Within PBE0-D3(BJ)//ωB97X-D3(BJ), the reaction Al(GeH3)Cl2(g) + e⁻ → Al(GeH3)Cl(g) + Cl⁻(g) (remark: not checked against measurements) is found to have a 0 K thermochemical threshold energy of 1.33 eV.
Within r2SCAN-D4//ωB97X-D3(BJ), the gas-phase EI fragmentation TaCl2(OH) + e⁻ → [TaCl(OH)]⁺ + Cl + 2e⁻ (remark: not checked against measurements; a ground state's spin is unsure) is found to have a 0 K thermochemical threshold energy of 12.18 eV.
Within ωB97M-V//ωB97X-D3(BJ), gaseous Mn(EtCp)2 (name: bis(ethylcyclopentadienyl)manganese) (remark: not checked against measurements; a ground state's spin is unsure) is found to have an EA_vert of 0.15 eV.
Within r²SCAN, C on O's site next to Sn on Hf's site in monoclinic HfO2 (P21/c) (charge +2, at a 3-fold site of O, C1 symmetry, local vibrational mode: the highest of 3) (remark: its lab check passed, but had no case like this) is found to have a harmonic vibrational frequency of 1118 cm-1, a harmonic LVM frequency (defect carbon as ¹³C instead of ¹²C) of 1085 cm-1 and a harmonic frequency ω with an O atom 1.39 Å away from the defect's C labeled as ¹⁸O instead of ¹⁶O of 1110 cm-1.
the gas-phase dissociative electron attachment e⁻ + SiMe3(CH2tBu) → SiMe2(CH2tBu) + CH3⁻ was studied in ωB97M-V//ωB97X-D3(BJ) (remark: not checked against measurements), where its 0 K thermochemical threshold energy equals 3.92 eV.
cubic Laves phase Ir2La (geometry optimized at the r²SCAN level) was studied in LAK + Boltzmann transport with a constant mean free path (remark: not checked against measurements), where its transverse orbital magnetoresistance Δρ/ρ at Bλ = 100 T nm (averaged over three axes) equals 2.8 %, its transverse orbital magnetoresistance Δρ/ρ at Bλ = 1000 T nm (averaged over three axes) equals 62 %, its longitudinal orbital magnetoresistance Δρ/ρ at Bℓ = 100 T nm, averaged over three axes equals 0.79 % and its longitudinal orbital magnetoresistance Δρ/ρ at Bℓ = 1000 T nm, averaged over three axes equals 11 %.
Within r2SCAN ΔSCF on r2SCAN+rVV10 geometries, a C atom (bonded to 3 H and C; one of 2 alike) of intact adsorbed acetone on clean TiN(100) (0.86 nm⁻² coverage) (remark: not checked against measurements) is found to have an initial-state part of the C 1s shift (relative to C bonded to 3 H and C in gaseous acetone, after adding the adsorbate-free surface's work function) of -1.19 eV.
An oxygen divacancy (V_O–V_O) in zinc oxide (ZnO) (μ_tot(q = +2) = 0 μB, μ_tot(q = +1) = 1 μB) was studied in r²SCAN (remark: one charge is never the lowest (negative U)), where its mass-weighted displacement ΔQ between charge states +2 and +1 equals 6.50 amu^½ Å and its ΔR_max between charge states +2 and +1 equals 0.46 Å.
Within HSE06-D3(BJ)//r2SCAN+rVV10 with a ωB97M-V cluster correction, the etch step (*Ge)SiF3 + HF(g) → *GeH + SiF4(g) (HF breaking the last Si-Ge back bond; once the site has reacted with 2 F2; Ge in place of two of the site's Si neighbours) on (2×1)-reconstructed Si(100) carrying one F on every dimer atom (periodic surface cell, 1.18 nm² in area) (remark: r2SCAN+rVV10 missed its lab check on barriers; a barrierless path may exist; a higher saddle may lie on the way; a lower path may exist; other bonds change too; the saddle covers only a later part of the step; the saddle covers only part of the step) is found to have a reverse barrier from the adsorbed products of 2.23 eV.
Within scalar-relativistic CCSD(T), an isolated neutral Na–Zr atom pair (zero of energy at infinitely separated atoms, lowest electronic state obtained) (remark: not checked against measurements) is found to have an interatomic potential energy U(r) at r = 0.7 Å of 297.9 eV, an interatomic potential energy U(r) at r = 0.8 Å of 184.2 eV, an interatomic potential energy U(r) at r = 0.9 Å of 121.0 eV, an interatomic potential energy U(r) at r = 1 Å of 82.73 eV, an interatomic potential energy U(r) at r = 1.1 Å of 57.51 eV and an interatomic potential energy U(r) at r = 1.2 Å of 40.01 eV.
Ga-site Ti (Ti_Ga) in α-gallium oxide (R-3c) was studied in r²SCAN, where its d_NN(Ti–O) at q = +1 equals 1.89 Å and its off-center distance of the Ti dopant, charge state +1 equals 0.01 Å.
an isolated neutral As–Ru atom pair (zero of energy at infinitely separated atoms, lowest electronic state obtained) was studied in scalar-relativistic PBE0 (remark: not checked against measurements), where its interatomic potential energy U(r) at r = 0.3 Å equals 9073.8 eV, its interatomic potential energy U(r) at r = 0.35 Å equals 6053.9 eV, its interatomic potential energy U(r) at r = 0.4 Å equals 4216.4 eV, its interatomic potential energy U(r) at r = 0.45 Å equals 3056.1 eV, its interatomic potential energy U(r) at r = 0.5 Å equals 2193.6 eV and its interatomic potential energy U(r) at r = 0.6 Å equals 1159.8 eV.